First-principles data

compound, system, theory, shortest bond length O-Mg [Å], longest bond length O-Mg [Å], bond length O-C (to the adsorbate) [Å]
clean (100) surface of MgO, "surface O atom (bonded to 5 Mg, and to C of the adsorbate; 0.1 Å above the adsorbate-free surface's top heavy atom) beside intact adsorbed CO2, coverage 0.71 per nm²", r²SCAN+rVV10, 2.20, 2.24, 1.43